DFT results

| Crystal | Theory | Remark | Result |
|---|---|---|---|
| amorphous In-W-Zn oxide (In:W:Zn = 3:1:2) | r2SCAN | a learned potential made the glass; not checked against measurements | share of In atoms with coordination number 4 2 %; share of In atoms with coordination number 5 43 %; share of In atoms with coordination number 6 52 %; share of In atoms with coordination number 7 2 % |
| amorphous ternary In-Ge-O oxide, In:Ge = 5:1 by atom count | r2SCAN | a learned potential made the glass; not checked against measurements | share of In atoms with coordination number 4 2 %; share of In atoms with coordination number 5 41 %; share of In atoms with coordination number 6 54 %; share of In atoms with coordination number 7 3 % |
| amorphous In-Ga oxide (In:Ga = 3:1) | r2SCAN | a learned potential made the glass | share of In atoms with coordination number 4 3 %; share of In atoms with coordination number 5 36 %; share of In atoms with coordination number 6 59 %; share of In atoms with coordination number 7 3 % |
| amorphous ternary In-Zn-O oxide, In:Zn = 1:2 by atom count | r2SCAN | a learned potential made the glass | share of In atoms with coordination number 4 3 %; share of In atoms with coordination number 5 45 %; share of In atoms with coordination number 6 51 %; share of In atoms with coordination number 7 1 % |
| non-crystalline In-Ga-Zn oxide with In, Ga and Zn in a 1:2:1 molar ratio | r2SCAN | a learned potential made the glass | share of In atoms with coordination number 4 1 %; share of In atoms with coordination number 5 45 %; share of In atoms with coordination number 6 51 %; share of In atoms with coordination number 7 2 % |
| amorphous ternary In-Ga-O oxide, In:Ga = 1:2 by atom count | r2SCAN | a learned potential made the glass | share of In atoms with coordination number 4 3 %; share of In atoms with coordination number 5 47 %; share of In atoms with coordination number 6 48 %; share of In atoms with coordination number 7 2 % |
| amorphous In-W oxide (In:W = 5:1) | r2SCAN | a learned potential made the glass; not checked against measurements | share of In atoms with coordination number 4 4 %; share of In atoms with coordination number 5 41 %; share of In atoms with coordination number 6 53 %; share of In atoms with coordination number 7 2 % |
| amorphous InGaZnO4 of low density (4.75 g/cm³) | r2SCAN | a learned potential made the glass | share of In atoms with coordination number 4 12 %; share of In atoms with coordination number 5 71 %; share of In atoms with coordination number 6 17 % |